First-principles data

crystal, symmetry, case, theory, remark, result
SrCa2LaIr, P2/m, "Fe substituting for Ir, 1 in 6", vdW-DF-cx, doubtful, total spin moment per cell 1.67 μB
Au5CuBi, P4/mmm, "Ag substituting for Bi, 1 in 4", HSE06, doubtful, energy of substitution 0.1 eV
YPo, No. 225, -, GGA-PBEsol, -, density of electronic states g(E) within roughly 0.2 eV on either side of the Fermi level 0.672 states/eV per atom; average vF 6.877 10⁵ m/s
Rb4Au2O, No. 12, "(010) surface, 10.8 Å slab", HSE06, -, specific surface energy 0.2 J m⁻²
CaCu2O3, No. 59, "K dopant on a Ca site, 1/8 substitution", HSE06, doubtful: it includes the strain energy of another functional's geometry, energy of substitution 3.8 eV
Mn2IrAl, F-43m, "(110) surface, 8.3 Å film", LDA, -, electron work function 4.5 eV
ordered Mg2In2.5Ga0.5, No. 123, "(110) surface, 9.1 Å slab", PET-OMat-S (machine-learned potential), -, specific surface energy 0.5 J m⁻²
RbCrI3, No. 12, "(100) surface, 13.6 Å slab", r2SCAN+rVV10, doubtful: it includes the strain energy of another functional's geometry, specific surface energy 0.2 J m⁻²